Computed values

1. amorphous SiO2 with a surface OH density of 4.1 nm⁻², gain peak (mostly the antisymmetric C-H stretch of CH3 bonded to C) in the infrared difference spectrum (after less before, reacting groups only, field normal to the surface, 20 cm-1 line width) of the step O-H* + Si(nPr)(OMe)3 → O-Si(nPr)(OMe)2* + MeOH, in-plane cell area of 1.5 nm²: r2SCAN+rVV10 (remark: not checked against measurements; one small patch, and a learned potential made the glass; the product may have lower forms) ΔI_IR gained per cell (equal-height single line) 27 km/mol
2. Si(100)-(2×1), with one H on each dimer atom, gain peak (mostly the rock of CH3 bonded to N; the higher in wavenumber of 2 such) in the infrared difference spectrum (after less before, reacting groups only, field normal to the surface, 20 cm-1 line width) of the step Si-H* + HfCp(NMe2)3 → Si-Hf(C5H5)(NMe2)2* + HNMe2, 1.2 nm² cell: r2SCAN+rVV10 (remark: not checked against measurements; this method's intensities are noisy on Si and Ge, and weak ones by twofold or more; the product may have lower forms) ΔI_IR gained per cell (equal-height single line) 5.3 km/mol